Calculated properties

Compound & System & Method & Remark & Result \\
\hline
amorphous form of InGaZnO4 & O atom (bonded to 2 Ga and 1 Zn; 2.84 Å from the defect) at an O vacancy holding one H (charge +1; as H on metal; the missing O was bonded to 2 Ga and 1 Zn; nearest metals Ga at 1.9 Å, Zn at 2.4 Å, Ga at 2.9 Å, Ga at 3.0 Å and In at 3.5 Å) & r²SCAN & such values missed their lab check; a learned potential made the glass & ¹⁷O quadrupolar coupling constant C_Q 5.62 MHz; ηQ 0.69 \\
amorphous indium-zinc oxide (1:3 In:Zn) & O atom (bonded to 5 Zn; to 4 Zn without the defect; 2.61 Å from the defect) at interstitial H (charge -1; as H on metal; nearest metals Zn at 1.7 Å, Zn at 1.8 Å, Zn at 2.5 Å, Zn at 2.6 Å and Zn at 3.0 Å) & HSE06 on r²SCAN geometries & such values missed their lab check; a learned potential made the glass; usually not the lowest form at this charge; includes a lasting rearrangement of the glass & ¹⁷O quadrupolar coupling constant C_Q 0.69 MHz \\